compound; symmetry; system; theory; remark; result
Al_Ni at the Σ5(210)[001] STGB in NiAl (CsCl structure); -; solute concentration per unit boundary area: 5.45 nm⁻²; PBEsol + Landauer transport; "the same calculation in r2SCAN missed its lab check on pure metals' clean boundaries; the solute changed the boundary's structure; may not be converged"; "change in specific resistance relative to the clean grain boundary 0.241 fΩ m²; RA product 1.02 fΩ m²; average electron reflection coefficient 51.1 %; Landauer–Büttiker conductance per unit area 0.4995 ×10¹⁵ S/m²"
reaction Al(C2H5)(acac)* → Al(C2H5)* + acac* on Al-terminated RuAl(100); -; acac: acetylacetonate; rev-vdW-DF2; this method puts whole depositions too far uphill; energy change of the surface reaction, each species adsorbed on its own 1.93 eV
diamond cubic Si; Fd-3m; Se on Si's site, charge +1, spin 1/2, about Td symmetry, nucleus: Si with 4 Si at 2.36 Å, 5.92 Å from the atom with the most spin, mean of 24 alike; PBEsol on HSE06 geometries; -; atomic spin population (Voronoi partitioning) 0.002 electrons
orthorhombic ruthenium silicide (Ru2Si); Pnma; -; r2SCAN+SOC; not checked against measurements; "AFS (sum of spin-up and spin-down) 23.3 Å⁻²; mean Fermi velocity vF 3.23 ×10⁵ m/s; density of states at the Fermi level 0.712 states/(eV atom)"
tetragonal molybdenum disilicide; I4/mmm; substitutional copper impurity at the silicon site (CuSi); PBEsol on r2SCAN geometries; "not checked against measurements; may not be converged with the cell's size"; solution energy of Cu relative to bulk Cu and bulk Si 1.52 eV
gas-phase dissociative electron attachment e⁻ + GeMe3(NMe2) → GeMe3⁻ + NMe2; -; -; r2SCAN-D4//ωB97X-D3(BJ); not checked against measurements; thermodynamic threshold energy at 0 K 1.81 eV
silanol-terminated alpha-quartz SiO2 (0001) surface, 9.7 OH nm⁻², all geminal; -; etch step (*O)2Si(OH)2 + HF(g) + H2O(g) → (*O)SiF(OH)2 + *OH + H2O(g) (HF breaking the Si-O back bond, with H2O as the proton's relay), surface unit cell of 1.44 nm²; r2SCAN+rVV10; -; "difference in zero-point energy between the transition state and the adsorbed state (TS minus adsorbed) 0.04 eV; ΔZPE‡ (separated reactants → TS) 0.23 eV; zero-point correction to the co-adsorption energy of both molecules before reaction 0.19 eV; zero-point correction to ΔEr, non-interacting reactants to non-interacting products 0.09 eV"
the gas-phase dissociative ionization e⁻ + CoS → Co⁺ + S + 2 e⁻; -; -; PBE0-D3(BJ)//ωB97X-D3(BJ); not checked against measurements; thermodynamic threshold energy at 0 K 11.21 eV
dissociation of adsorbed H2 into 2 H adatoms on Ru(10-15) with C2H5 preadsorbed at 5.9 nm⁻²; -; 1.35 nm² surface supercell; rev-vdW-DF2; "the barrier may be too high, as the path starts above the reactants' lowest state; counts from the reactant's rearranged layer; the top may be too high, as its layer is in a higher form than the reactant's; the search may have missed a lower arrangement of the layer"; "H–H separation in the transition state of the bond undergoing scission 1.02 angstrom; transition-state imaginary-mode wavenumber with immobile slab atoms, sign dropped 274 cm-1; net QTAIM charge on the adsorbate in the transition state -0.11 e; zero-point energy correction to the forward activation energy -0.06 eV"
cyclo[CH2CH2CH2CH2CH2]* → cyclo[CH2CH2CH2CH2CH]* + H* on the Si-terminated (110) surface of Mo3Si; -; -; harmonic transition-state theory on rev-vdW-DF2; "this method missed its lab check on barriers; the barrier may be too low, as DFT didn't follow the whole path"; "log10 of the forward rate constant in s⁻¹ at 200 °C 1.2; log10 of the forward rate constant in s⁻¹ at 300 °C 3.0; log10 of the forward rate constant in s⁻¹ at 400 °C 4.2; log10 of the reverse rate coefficient in s⁻¹ per surface site at 300 °C, for unit coverages of the reacting species 4.7; log10 of the reaction probability per incident gas molecule at 300 °C -9.0"
I-substituted C54-TiSi2(131) (one Ti site, 2.8 Å below the Si/Ti-terminated surface); -; a < b < c setting, I relaxes off-site; r2SCAN+rVV10 on rescaled rev-vdW-DF2 geometries; "the same calculation in rev-vdW-DF2 missed its lab check on pure metals; a host atom moved far off its site; metastable, as a structure with a displaced host atom lies over 1 eV lower; reference state: metastable, as a structure with a displaced host atom lies lower"; E_seg (vs. equivalent site 4.6 Å deep, negative when this site is preferred) -0.60 eV
amorphous Ga2O3; -; "Ga atom (with a share of the trapped electrons; neighbours O at 1.91, 1.95 and 2.01 Å; nearest metal Ga at 2.45 Å; 1.63 Å from the defect) at an O vacancy holding one H (charge -1; as H on metal; the missing O was bonded to 3 Ga; nearest metals Ga at 1.1 Å, Ga at 1.6 Å, Ga at 2.5 Å, Ga at 3.1 Å and Ga at 3.4 Å)"; HSE06 on r2SCAN geometries; "such values missed their lab check; a learned potential made the glass; metals trap two of the electrons, and in HSE06 such forms are almost never as stable as charge +1"; "C_Q(⁷¹Ga) -27.5 MHz; quadrupolar asymmetry parameter ηQ 0.43"
(111) surface of iridium with 25% of its fcc hollows occupied by oxygen in a 2×2 superstructure; -; "surface Ir atom (bonded to O and 9 Ir, and to Ge of the adsorbate; 1.1 Å below the adsorbate-free surface's top heavy atom; one of 2 alike) beside reacted GeH4 (split into GeH2 (on Ir) and 2 × H (on Ir)), surface coverage 0.98 nm⁻²"; PBEsol ΔSCF on r2SCAN+rVV10 geometries; "its lab check passed, but had no case like this; other products may be lower"; "EB(Ir 4f7/2) (EF = 0, calibrated to one experimental line) 60.79 eV; Ir 4f7/2 BE shift from the substrate signal -0.02 eV"
otherwise clean GaN(10-10), with one Al atom in the nearest like top site that isn't bonded to the site; -; reaction H* + H* → H2(g) (recombinative desorption) at two bonded surface atoms (Ga-H and N-H), surface cell area 1.32 nm²; transition-state theory on ωB97M-V//r2SCAN+rVV10; r2SCAN+rVV10 missed its lab check on barriers; "log10 of the rate coefficient for crossing the barrier, in s⁻¹, at 700 °C 0.1; log10 of the rate coefficient for crossing the barrier, in s⁻¹, at 900 °C 2.4; log10 of the rate coefficient for crossing the barrier, in s⁻¹, at 1100 °C 4.0"
gaseous GeFI2; -; name: fluorodiiodogermyl radical; r2SCAN-D4//ωB97X-D3(BJ); "not checked against measurements; probably a little low, as the bonds to iodine come out too short"; "electron affinity at the fixed neutral geometry 2.85 eV; anion vertical detachment energy 3.88 eV"
CH3CH2OH adsorbed on the Ni(111) surface; -; -; RPBE//rev-vdW-DF2; the same calculation in rev-vdW-DF2 missed its lab check; "adsorption energy E_ads (negative = bound) 0.07 eV; formation energy (gas-phase references: CH4, H2O, H2) 2.00 eV"
monoclinic IGZO; P2/m; vacancy–gallium complex (VO–GaZn), cation-ordered structure, O site coordinated by 2 Ga + 2 Zn, average distance 1.99 Å, total magnetic moment 1 μB for q = +2 and 0 μB for q = +1, metastable configuration for q = +2; HISS; "one charge is never the lowest (negative U); the pair isn't bound at some charges; such barriers missed their lab check, and real ones can be far lower"; "classical activation energy for electron capture at charge +2, from the CC diagram 0.06 eV; Eb (Marcus), electron capture, q = +2 0.02 eV; classical hole-capture energy barrier from the crossing of the configuration-coordinate curves, initial charge +1 0.14 eV; Eb (Marcus), hole capture, q = +1 0.17 eV"
electron-impact ion-pair formation from gas-phase Mo(CO)3(PF3) producing Mo(CO)2(PF3)⁻ and CO⁺; -; -; B2GP-PLYP-D3(BJ)//ωB97X-D3(BJ); not checked against measurements; thermodynamic threshold energy at 0 K 14.18 eV
gas-phase ion-pair formation e⁻ + Se(OEt)2 → Se(OEt)⁻ + OEt⁺ (rearranged) + e⁻; -; -; ωB97M-V//ωB97X-D3(BJ); not checked against measurements; thermodynamic threshold energy at 0 K 6.80 eV
Au_Mo in free-standing monolayer 2H-MoTe2; -; -; rev-vdW-DF2; such values missed their lab check; "acceptor level (0/−) above Ev 0.85 eV; acceptor level (0/−) below Ec 0.25 eV; charge-state transition energy E(0/-1) on the absolute vacuum scale -4.23 eV; double acceptor level (−/2−) above Ev 1.36 eV; double acceptor level (−/2−) below Ec -0.25 eV; charge-state transition energy E(-1/-2) on the absolute vacuum scale -3.72 eV"
m-phase Hf0.5Zr0.5O2 with P21/c symmetry; -; coherent with the (011) plane of the polar phase at -1% biaxial strain, in its own most stable orientation, one SQS supercell (Hf16Zr16O64); r2SCAN meta-GGA; not checked against measurements; "minimum pseudocubic lattice parameter 5.126 angstrom; pseudocubic lattice parameter bpc, with apc ≤ bpc ≤ cpc 5.214 angstrom; maximum pseudocubic lattice parameter 5.408 angstrom"
a-InGaZnO (In:Ga:Zn = 1:3:6); -; "Zn atom (neighbours O at 1.89, 1.95 and 2.00 Å; H at 1.67 Å; nearest metal Zn at 3.01 Å; 1.67 Å from the defect) at an O vacancy holding one H (charge 0; as H on metal; the missing O was bonded to 1 In, 2 Ga and 1 Zn; nearest metals Ga at 1.7 Å, Ga at 1.9 Å, Zn at 1.9 Å, In at 2.6 Å and Ga at 3.2 Å)"; HSE06 on r2SCAN geometries; "not checked against measurements; a learned potential made the glass; the isotropic part lacks core polarization; this form is never the stable one in HSE06"; "⁶⁷Zn isotropic hyperfine parameter A_iso 36.6 MHz; ⁶⁷Zn HFC tensor principal value of least magnitude 31.4 MHz; ⁶⁷Zn HFC tensor principal value of intermediate magnitude 34.7 MHz; principal ⁶⁷Zn HFCC (largest in magnitude) 43.6 MHz"
reaction Rh(C2H4)2(Cp)* → Rh(cyclo[CCHCHCHCH])(C2H4)2* + H* on Rh(111) precovered with 10.2 O per nm²; -; 1.57 nm² surface supercell; harmonic transition-state theory on rev-vdW-DF2; "this method missed its lab check on clean surfaces' barriers; includes a transfer of charge that depends on the cell, and is probably overstated; may be too fast, as any rise to the separated fragments isn't counted"; "log10 of the forward rate constant in s⁻¹ at 200 °C 8.5; log10 of the forward rate constant in s⁻¹ at 300 °C 9.2; log10 of the forward rate constant in s⁻¹ at 400 °C 9.8"
rutile-type TiO2; -; (001) film, 25% of the mismatch with RuO2 accommodated elastically, space group P42/mnm; DFT (PBEsol); not checked against measurements; theoretical energy gap 1.85 eV